A Ge atom (in GeI2; bonded to 2 I, and to 2 O of the surface) of the adsorbed product of the step O-H* + O-GeI3* → (O)2GeI2* + HI (earlier: GeI4 binds at O-H and loses I as HI) on a-SiO2 with OH coverage of 4.1 nm⁻² (adsorbed at a surface density of 0.69 × 10¹⁴ per cm²) was studied in HSE06 ΔSCF on r2SCAN+rVV10 geometries (remark: its lab check passed, but had no case like this; one small patch, and a learned potential made the glass; the surface is metastable, as it has a lower form; a 3p hole stands in for the 3d one; the product may have lower forms), where its EB(Ge 3d5/2) (adsorbate-free surface E_vac = 0, calibrated to one experimental line) equals 38.40 eV.
Within PBEsol ΔSCF on r2SCAN+rVV10 geometries, a surface Ge atom (bonded to 3 Ge, and to Ga of the adsorbate; 0.2 Å below the adsorbate-free surface's top heavy atom; one of 2 alike) beside reacted GaEt3 (split into C4H10Ga (on Ge) and C2H5 (on Ge)) on clean Ge(100)-p(2×2) surface with asymmetric dimers (adsorbed at a surface density of 0.78 × 10¹⁴ per cm²) (remark: its lab check passed, but had no case like this; a 3p hole stands in for the 3d one; other products may be lower) is found to have an EB(Ge 3d5/2) (adsorbate-free surface E_vac = 0, calibrated to one experimental line) of 33.30 eV and a XPS chemical shift of Ge 3d5/2 from the substrate component of -0.52 eV.
A surface Ge atom (bonded to H and 2 Ge, and to S of the adsorbate; 0.1 Å above the adsorbate-free surface's top heavy atom) beside adsorbed atomic S on H/Si0.5Ge0.5(100)-(2×1) with two H per dimer, one on each atom (adsorbed at a surface density of 0.82 × 10¹⁴ per cm²) was studied in PBEsol ΔSCF on r2SCAN+rVV10 geometries (remark: its lab check passed, but had no case like this; one random arrangement of the alloy; a 3p hole stands in for the 3d one; a bond of the surface opens), where its EB(Ge 3d5/2) (adsorbate-free surface E_vac = 0, calibrated to one experimental line) equals 34.34 eV and its XPS chemical shift of Ge 3d5/2 from the substrate component equals 0.65 eV.
A Ge atom (bonded to 4 Cl, and to Si of the surface) of intact adsorbed GeCl4 on pristine (010) facet of Pnma NiSi (smallest lattice constant b) (adsorbed at a surface density of 0.89 × 10¹⁴ per cm²) was studied in PBEsol ΔSCF on r2SCAN+rVV10 geometries (remark: its lab check passed, but had no case like this; the thin slab distorts; the surface is metastable, as it has a lower form; partly dissociated, with a bond stretched by over 18%; a 3p hole stands in for the 3d one; at best metastable, as a reacted form is lower), where its Ge 3d5/2 core-level binding energy (CLBE, Fermi-level reference, aligned to one measured peak) equals 30.39 eV.